r²SCAN on HSE06 geometries predicts that a Ru dopant on a Ga site (Ru_Ga) in hexagonal gallium nitride (charge +2, spin 1/2, about Cs symmetry, nucleus: Ga with 4 N at 1.92 to 2.03 Å, 3.2 Å from the atom with the most spin, mean of 2 alike) (remark: the isotropic part lacks core polarization; in a test radical the isotropic part was over 25% off the all-electron value) has an isotropic ⁶⁹Ga hyperfine coupling a of 7.90 MHz and an axial ⁶⁹Ga hyperfine coupling b (A∥ = a + 2b) of 2.00 MHz. r2SCAN meta-GGA gives an O atom (bonded to 2 Ga and 1 Zn; 3.93 Å from the defect) at interstitial H (charge +1; as a hydroxyl; nearest metals Ga at 2.5 Å, Ga at 2.6 Å, Ga at 2.6 Å, Ga at 2.7 Å and Ga at 3.3 Å) in amorphous Ga-Zn oxide (Ga:Zn = 5:1) (remark: not checked against measurements; a learned potential made the glass; includes a lasting rearrangement of the glass; without the cell's charged background, about 0.2 eV higher per unit of positive charge; with the core hole its sign may differ) an initial-state O 1s binding-energy shift (relative to its element's mean in the defect-free film) of 0.15 eV and an initial-state O 1s binding-energy shift (relative to the same atom without the defect) of -0.14 eV.